HSE06 on r2SCAN geometries gives the S PKA in tungsten(IV) sulfide (2H stacking, PKA with 3 bonded W, 150-atom cell, 0 K, lattice from r2SCAN+rVV10, launched along [-1 0.24 0.76 0.03] (38° from a bonded neighbour), path 0.9 Å from the S atom 3.0 Å in front, one trajectory with 20.6 eV recoil energy) (remark: not checked against measurements) a trajectory's peak potential energy above that of the defect-free crystal of 16.80 eV.